Calculated properties

compound; symmetry; method; volume per atom [Å³ per atom]
monoclinic WOI2; C2/m, no. 12; r²SCAN+rVV10; 28.6
monoclinic CaPd5C3 (calcium palladium carbide); P21/c, no. 14; DFT (r2SCAN); 14.2
VSb3S6; P21/m; r²SCAN+rVV10; 23.3
Al2GeO5; Pnnm; r²SCAN+rVV10; 11.2